First-principles data

## beta-HgS (F-43m)
r²SCAN+rVV10 results
formation energy from the elements: -0.20 eV atom⁻¹
measured: formation enthalpy = -54 kJ/mol, or -0.28 eV/atom (black, cubic, 298 K)

## potassium hexafluoroprotactinate(V) (P-31c)
r²SCAN+rVV10 results
formation energy from the elements: -3.83 eV atom⁻¹

## sulfur trioxide (Cc)
r²SCAN results
formation energy from the elements: -1.10 eV atom⁻¹
measured: SO3 (phase not stated): formation enthalpy = -454.51 kJ/mol (298.15 K)

## stannous fluoride (P41212)
GGA-PBE results
formation energy from the elements: -2.26 eV atom⁻¹
measured: SnF2 (C2/c): formation enthalpy = -648.5 kJ/mol (298.15 K)

## Rb3AuS (P63/mmc)
r²SCAN+rVV10 results
formation energy from the elements: -0.77 eV atom⁻¹

## PtAgPb (Cmcm)
r²SCAN results
formation energy from the elements: -0.11 eV atom⁻¹

## B2 cadmium selenide
r²SCAN+rVV10 results
formation energy from the elements: -0.14 eV atom⁻¹
measured: CdSe (α, P63mc): formation enthalpy = -0.7359 eV/atom (298.15 K, third-law evaluation of vapour pressures, Knudsen torsion effusion)

## Ba4CaCu3O8 (I4/mmm)
r²SCAN results
formation energy from the elements: -2.14 eV atom⁻¹